Simulation summary

Al2PdSr2 (#15) was studied in r2SCAN, where its average QTAIM atomic volume of Sr equals 22.3 Å3, its average QTAIM atomic volume of Pd equals 37.0 Å3 and its average QTAIM atomic volume of Al equals 27.0 Å3.
Within r2SCAN, SmLiO2 (#14) is found to have an average QTAIM atomic volume of Li of 2.9 Å3, an average QTAIM atomic volume of Sm of 15.1 Å3 and an average QTAIM atomic volume of O of 14.6 Å3.
Within r2SCAN, PtSr6Ba3 (#166) is found to have an average QTAIM atomic volume of Ba of 64.7 Å3, an average QTAIM atomic volume of Sr of 47.9 Å3 and an average QTAIM atomic volume of Pt of 68.2 Å3.
Within r2SCAN, Ga2Ca3Ge2 (#12) is found to have an average QTAIM atomic volume of Ca of 15.2 Å3, an average QTAIM atomic volume of Ga of 26.5 Å3 and an average QTAIM atomic volume of Ge of 35.1 Å3.
Within r2SCAN+rVV10, PaAuBr6 (#2) is found to have an average QTAIM atomic volume of Au of 27.0 Å3, an average QTAIM atomic volume of Pa of 18.8 Å3 and an average QTAIM atomic volume of Br of 36.2 Å3.
Ga4Sc3 (#71) was studied in r2SCAN, where its average QTAIM atomic volume of Sc equals 12.7 Å3 and its average QTAIM atomic volume of Ga equals 23.1 Å3.
Within r2SCAN+rVV10, (N2H6)Br2·2H2O (#14) is found to have an average QTAIM atomic volume of N of 12.5 Å3, an average QTAIM atomic volume of H of 2.2 Å3, an average QTAIM atomic volume of O of 17.9 Å3 and an average QTAIM atomic volume of Br of 40.1 Å3.
U2MgRb2S6 (#12) was studied in r2SCAN+rVV10, where its average QTAIM atomic volume of Rb equals 28.3 Å3, its average QTAIM atomic volume of Mg equals 6.2 Å3, its average QTAIM atomic volume of U equals 19.5 Å3 and its average QTAIM atomic volume of S equals 33.1 Å3.
Within r2SCAN+rVV10, Fr2PCl5 (#107) is found to have an average QTAIM atomic volume of Fr of 40.9 Å3, an average QTAIM atomic volume of P of 15.2 Å3 and an average QTAIM atomic volume of Cl of 31.9 Å3.
Within r2SCAN, ordered Sn0.5Si3.5N5 (#7) is found to have an average QTAIM atomic volume of Sn of 25.7 Å3, an average QTAIM atomic volume of Si of 3.2 Å3 and an average QTAIM atomic volume of N of 16.6 Å3.
Within r2SCAN, Mg13Ba (#226) is found to have an average QTAIM atomic volume of Ba of 34.3 Å3 and an average QTAIM atomic volume of Mg of 25.4 Å3.
Within r2SCAN, Sc3Ru2Ga (P4/mmm) is found to have an average QTAIM atomic volume of Sc of 10.6 Å3, an average QTAIM atomic volume of Ru of 23.8 Å3 and an average QTAIM atomic volume of Ga of 23.6 Å3.
RbMgMnCl5 (C2/c) was studied in r2SCAN+U+rVV10, where its average QTAIM atomic volume of Rb equals 27.4 Å3, its average QTAIM atomic volume of Mg equals 5.6 Å3, its average QTAIM atomic volume of Mn equals 14.2 Å3 and its average QTAIM atomic volume of Cl equals 33.4 Å3.
Within r2SCAN+U, AgFeGe2O6 (C2/c) is found to have an average QTAIM atomic volume of Ag of 18.0 Å3, an average QTAIM atomic volume of Fe of 7.7 Å3, an average QTAIM atomic volume of Ge of 7.5 Å3 and an average QTAIM atomic volume of O of 13.4 Å3.
Within r2SCAN, PdRh5La8 (#82) is found to have an average QTAIM atomic volume of La of 23.7 Å3, an average QTAIM atomic volume of Rh of 29.7 Å3 and an average QTAIM atomic volume of Pd of 29.8 Å3.
Within r2SCAN, La7PN5 (#63) is found to have an average QTAIM atomic volume of La of 22.0 Å3, an average QTAIM atomic volume of P of 30.8 Å3 and an average QTAIM atomic volume of N of 16.8 Å3.
Within r2SCAN, AgPd8Mg2 (#12) is found to have an average QTAIM atomic volume of Mg of 5.4 Å3, an average QTAIM atomic volume of Pd of 17.8 Å3 and an average QTAIM atomic volume of Ag of 15.2 Å3.
Within r2SCAN, NiFeNb6 (#139) is found to have an average QTAIM atomic volume of Nb of 16.6 Å3, an average QTAIM atomic volume of Fe of 15.3 Å3 and an average QTAIM atomic volume of Ni of 15.7 Å3.
Within r2SCAN+rVV10, C2H8I3NSn (Pna21) is found to have an average QTAIM atomic volume of N of 10.8 Å3, an average QTAIM atomic volume of H of 5.9 Å3, an average QTAIM atomic volume of Sn of 26.6 Å3, an average QTAIM atomic volume of C of 10.0 Å3 and an average QTAIM atomic volume of I of 49.5 Å3.
Within r2SCAN, MoW5Ta6 (#71) is found to have an average QTAIM atomic volume of Ta of 14.8 Å3, an average QTAIM atomic volume of W of 19.0 Å3 and an average QTAIM atomic volume of Mo of 17.3 Å3.
Sr3Ag2Sn4 (C2/m) was studied in r2SCAN, where its average QTAIM atomic volume of Sr equals 21.1 Å3, its average QTAIM atomic volume of Ag equals 26.0 Å3 and its average QTAIM atomic volume of Sn equals 36.8 Å3.
Within r2SCAN+U, NpFr2O3 (#36) is found to have an average QTAIM atomic volume of Fr of 38.6 Å3, an average QTAIM atomic volume of Np of 19.6 Å3 and an average QTAIM atomic volume of O of 18.0 Å3.
Sn2La6C (#225) was studied in r2SCAN, where its average QTAIM atomic volume of La equals 27.4 Å3, its average QTAIM atomic volume of Sn equals 45.2 Å3 and its average QTAIM atomic volume of C equals 15.5 Å3.
Within r2SCAN+rVV10, Tl4SnTe3 (I4/mcm) is found to have an average QTAIM atomic volume of Tl of 28.4 Å3, an average QTAIM atomic volume of Sn of 26.5 Å3 and an average QTAIM atomic volume of Te of 37.9 Å3.